Computed values

HISS gives the (N_{i} + Ti_{Hf}) complex in monoclinic HfO2 in P21/c (total magnetic moment 0 μB for q = +3 and 1 μB for q = +2, metastable configuration at q = +3) (remark: the host also self-traps holes; such barriers missed their lab check, and real ones can be far lower) an E_b,p (classical, CC diagram, q = +2 before capture) of 0.00 eV and a Marcus barrier height for hole trapping at the defect with charge +2 of 0.00 eV. DFT (r2SCAN) gives the (O_{i} + H_{i}) complex in beta-Ga2O3 in C2/m (total magnetic moment 1 μB for q = 0 and 0 μB for q = -1, metastable configuration at q = -1) (remark: one charge is never the lowest (negative U); the carrier changes its orbital on the way; the host also self-traps holes; from an extrapolated curve; such barriers missed their lab check, and real ones can be far lower) an E_b,p (classical, CC diagram, q = -1 before capture) of 0.01 eV. hybrid DFT (HSE06) gives a substitutional vanadium impurity at the Ti site in rutile TiO2 in P42/mnm (total spin moment of 0 μB in the +1 charge state and 1 μB in the 0 charge state) (remark: depends on the cell's size; from an extrapolated curve; such barriers missed their lab check, and real ones can be far lower) a classical barrier for electron capture at charge state +1 (configuration-coordinate diagram) of 0.03 eV. hybrid DFT (HSE06) predicts that the (C_{Si} + Al_{Si}) complex in β-Si3N4 (total magnetic moment 1 μB for q = 0 and 0 μB for q = -1, metastable configuration at q = -1) (remark: such barriers missed their lab check, and real ones can be far lower) has a classical barrier for electron capture at charge state 0 (configuration-coordinate diagram) of 2.38 eV, an E_b,p (classical, CC diagram, q = -1 before capture) of 0.26 eV and a Marcus barrier height for hole trapping at the defect with charge -1 of 0.16 eV. HISS gives the (Na_{i} + Au_{Si}) complex in diamond cubic Si (total magnetic moment 0 μB for q = 0 and 1 μB for q = -1, metastable configuration at q = 0) (remark: the spin is unsure; a lower electronic state was found; the carrier changes its orbital on the way; such barriers missed their lab check, and real ones can be far lower) a classical barrier for electron capture at charge state 0 (configuration-coordinate diagram) of 0.75 eV and a Marcus barrier for conduction-band electron capture by the 0 charge state of 0.22 eV. DFT (r2SCAN) predicts that the (v_{N} + Ge_{Ga}) complex in wurtzite GaN (total spin moment of 1 μB in the +1 charge state and 0 μB in the 0 charge state) (remark: such barriers missed their lab check, and real ones can be far lower) has a classical barrier for electron capture at charge state +1 (configuration-coordinate diagram) of 0.01 eV, a Marcus barrier for conduction-band electron capture by the +1 charge state of 0.01 eV, an E_b,p (classical, CC diagram, q = 0 before capture) of 0.97 eV and a Marcus barrier height for hole trapping at the defect with charge 0 of 0.82 eV. hybrid DFT (HSE06) predicts that interstitial Pt in alpha-Al2O3 in R-3c (net spin 1 μB at charge +3 and 0 μB at charge +2) (remark: the same atoms are lower as another defect; from an extrapolated curve; such barriers missed their lab check, and real ones can be far lower) has a classical barrier for electron capture at charge state +3 (configuration-coordinate diagram) of 1.61 eV. hybrid DFT (HSE06) predicts that the H_{i} defect in alpha-quartz GeO2 (total spin moment of 0 μB in the +1 charge state and 1 μB in the 0 charge state) (remark: one charge is never the lowest (negative U); the carrier changes its orbital on the way; such barriers missed their lab check, and real ones can be far lower) has an E_b,p (classical, CC diagram, q = 0 before capture) of 1.61 eV.